Compound & Space group & System & Method & Result \\
\hline
CuSi3 & P-3m1 & no spin & r²SCAN & density 3.47 g/cm³; cohesive energy 4.47 eV/atom; states at Fermi level 0.079 per eV per atom \\
Mg1 O5 Pd1 Y2 & Pca2_1, no. 29 & - & r²SCAN & density 5.71 g/cm³; energy above competing phases 53 meV/atom; cohesive energy 6.03 eV/atom \\
As2 Ba1 Mn4 Te2 & I4/mmm, no. 139 & - & r²SCAN+rVV10 & density 5.56 g/cm³; cohesive energy 3.82 eV/atom \\
NiFe2SnO6 & Pnnm & - & r²SCAN+U & density 5.75 g/cm³; energy above competing phases 71 meV/atom \\
Gd1 N4 Nb1 Si1 & Cc, no. 9 & - & r²SCAN & density 5.42 g/cm³; energy above competing phases 66 meV/atom; cohesive energy 6.26 eV/atom \\
Mn6 Os1 Tc1 & Amm2, no. 38 & - & r²SCAN & density 9.28 g/cm³; cohesive energy 4.26 eV/atom; states at Fermi level 0.69 per eV per atom \\
Mn7 Rh8 Sb1 & Pm-3m, no. 221 & - & r²SCAN+rVV10 & density 9.73 g/cm³; energy above competing phases -6 meV/atom; cohesive energy 5.06 eV/atom; states at Fermi level 0.59 per eV per atom \\
As2 Ni2 Ti1 & P-3m1, no. 164 & - & r²SCAN+rVV10 & density 7.08 g/cm³; cohesive energy 4.72 eV/atom; states at Fermi level 0.858 per eV per atom \\
RuB4 (ruthenium tetraboride) & P4_2/nmc, no. 137 & - & r²SCAN & density 6.14 g/cm³; energy above competing phases 177 meV/atom; cohesive energy 6.22 eV/atom \\
Al2 Co1 Mn1 & R-3m, no. 166 & - & r²SCAN & density 5.27 g/cm³; energy above competing phases 268 meV/atom; cohesive energy 3.95 eV/atom; states at Fermi level 0.47 per eV per atom \\
YNiO3 (yttrium nickelate) & Pnma, no. 62 & - & r²SCAN & density 6.18 g/cm³; energy above competing phases -52 meV/atom; cohesive energy 5.98 eV/atom \\
Ni3MoO6 & P-1 & - & r²SCAN+U & density 5.98 g/cm³; energy above competing phases 36 meV/atom \\
CdZn2BAs4 & I-42m & - & r²SCAN+rVV10 & density 5.60 g/cm³; energy above competing phases 224 meV/atom; cohesive energy 2.87 eV/atom; states at Fermi level 0.36 per eV per atom \\
In1 Te1 Zn1 & Pnma, no. 62 & - & r²SCAN+rVV10 & density 6.38 g/cm³; energy above competing phases 238 meV/atom; cohesive energy 2.40 eV/atom; states at Fermi level 0.28 per eV per atom \\
Au3 Ga1 O4 & P-1, no. 2 & - & r²SCAN & density 11.11 g/cm³; energy above competing phases 53 meV/atom; cohesive energy 3.73 eV/atom \\
Cr1 F2 Mn1 O1 & P1, no. 1 & - & r²SCAN+U & density 4.21 g/cm³; energy above competing phases 63 meV/atom \\